Computed values

According to SevenNet-0 (machine-learned potential), GeMg3O4 (space group No. 166) (remark: without LO-TO splitting) has a highest-frequency Γ mode without LO–TO splitting of 577 cm⁻¹.
At the MACE-MPA-0+D3(BJ) (machine-learned potential) level, MoO12Y6 (space group No. 148) (remark: without LO-TO splitting) shows a highest-frequency Γ mode without LO–TO splitting of 740 cm⁻¹.
According to PET-OMat-S (machine-learned potential), Cd4Hg2SeTe5 (space group No. 8) (remark: without LO-TO splitting) has a highest-frequency Γ mode without LO–TO splitting of 161 cm⁻¹.
At the PBEsol level, HgPbY (space group No. 186) (remark: without LO-TO splitting) shows a highest-frequency Γ mode without LO–TO splitting of 165 cm⁻¹.
At the PBEsol level, Al3Au5 (space group No. 65) (remark: without LO-TO splitting) shows a highest-frequency Γ mode without LO–TO splitting of 294 cm⁻¹.
According to PET-MAD-S 1.6 (machine-learned potential), Be2S3SeZn2 (space group No. 156) (remark: without LO-TO splitting) has a highest-frequency Γ mode without LO–TO splitting of 624 cm⁻¹.
According to PBEsol, Fe2VCSn (space group P4/mmm) (remark: not the ground state; without LO-TO splitting) has a highest-frequency Γ mode without LO–TO splitting of 660 cm⁻¹.
According to SevenNet-l3i5 (machine-learned potential), Mg2Co2Sn (space group P4/mbm) (remark: without LO-TO splitting) has a highest-frequency Γ mode without LO–TO splitting of 255 cm⁻¹.
At the PBEsol level, NbRh2 (space group Fd-3m) (remark: without LO-TO splitting) shows a highest-frequency Γ mode without LO–TO splitting of 356 cm⁻¹.
At the PBEsol+U level, F6In2MnZn (space group No. 225) (remark: without LO-TO splitting) shows a highest-frequency Γ mode without LO–TO splitting of 478 cm⁻¹.
According to PET-MAD-S 1.6 (machine-learned potential), Au2HgSiSSe3 (space group Cm) (remark: without LO-TO splitting) has a highest-frequency Γ mode without LO–TO splitting of 492 cm⁻¹.
According to SevenNet-l3i5 (machine-learned potential), ClO4Sb2Sm (space group No. 123) (remark: without LO-TO splitting) has a highest-frequency Γ mode without LO–TO splitting of 510 cm⁻¹.
At the PET-OMat-S (machine-learned potential) level, MnCo2Pd9 (space group P4/mmm) (remark: without LO-TO splitting) shows a highest-frequency Γ mode without LO–TO splitting of 210 cm⁻¹.
According to AM05, Bi2GaSn (space group No. 225) (remark: without LO-TO splitting) has a highest-frequency Γ mode without LO–TO splitting of 91 cm⁻¹.
According to MACE-MPA-0 (machine-learned potential), InO4Ru (space group No. 14) (remark: without LO-TO splitting) has a highest-frequency Γ mode without LO–TO splitting of 635 cm⁻¹.
At the MACE-MPA-0 (machine-learned potential) level, AgMnS2 (space group No. 194) (remark: without LO-TO splitting) shows a highest-frequency Γ mode without LO–TO splitting of 329 cm⁻¹.